Calculated properties

Co₂NbSi₂ (Fmmm) was studied in BLYP, where its volume equals 13 Å³/atom.

Within r²SCAN+D3(BJ), PtS₃Se₃Sn₂ (P3m1) (+1.2% strain applied along the [0001] axis) is found to have a lattice constant a of 3.698 Å, a lattice constant c of 17.65 Å, a density of 6.080 g/cm³, a mean distance to the nearest neighbour of 2.562 Å, a shortest distance from S to its first shell of neighbours of 2.436 Å and a longest distance from S to its first shell of neighbours of 2.585 Å.

Within PET-OMat-S (machine-learned potential), Al₂RuZr (Cmcm) is found to have a volume of 17 Å³/atom.

AgAlGa₂La (Imm2) was studied in DFT (PBEsol), where its formation energy equals -0.5 eV/atom.

Within MACE-MPA-0 (machine-learned potential), Pd₂V (Cmcm) (lattice parameters set to VCu₂ values) (remark: without LO-TO splitting) is found to have a highest zone-center phonon of 316 cm-1.

BaPtAl6 (P4/mmm) was studied in rSCAN, where its volume equals 21 Å³/atom.

Within DFT (r2SCAN), Au₄BP (P4/mmm) is found to have a resistivity times mean free path, ρλ (along c) of 8.841 10⁻¹⁶ Ω m².

Within MS2, zinc-blende AlAs (F-43m) (+3% shear strain between [001] and [110]) is found to have an energy relative to the unstrained cell of 3.727 meV/atom and a shear stress of 1.730 GPa.

Within DFT (PBEsol), Hg₂Mg₂Se₃Te (R3m) (+2% (11-20) biaxial strain) is found to have a lowest optical phonon at the zone centre (negative if imaginary) of 19.21 cm⁻¹.

cubic spinel CdIn₂O₄ (-0.5% strain applied along the [001] axis) was studied in PBE0, where its lowest optical phonon at the zone centre (negative if imaginary) equals 88.89 cm⁻¹.

Cs2TeF4Cl2 (I4/mmm) was studied in DFT (r2SCAN), where its density equals 3.218 g/cm³, its mean distance to the nearest neighbour equals 2.393 Å, its lattice constant a equals 7.480 Å, its lattice constant c equals 9.966 Å and its mean distance from the Te site to its 4 nearest neighbours equals 2.061 Å.

Ga2AlBP4 (P3m1) (+3% biaxial strain in the (10-10) plane) was studied in TASK, where its theoretical smallest direct gap equals 1.027 eV.

Within HISS+SOC, Mg5ZnTe6 (P-31m) (+2% uniaxial strain along [0001]) is found to have a theoretical band gap of 0.6 eV.

Within DFT (PBEsol), I₆Na₂Ru (R-3) is found to have a largest spin moment on one atom of 1.347 μB.

Within DFT (PBEsol), AgNb₂ (I4/mmm) (remark: doubtful) is found to have a mean Fermi velocity of 5.144 10⁵ m/s.

Within DFT (r2SCAN), HfK₂O₆Te (Fm-3m) (+1.2% strain applied along the [001] axis) is found to have a density of 6.160 g/cm³, a mean distance to the nearest neighbour of 2.124 Å, a shortest distance from O to its first shell of neighbours of 1.925 Å, a longest distance from O to its first shell of neighbours of 2.108 Å and a mean transverse strain of -0.177 %.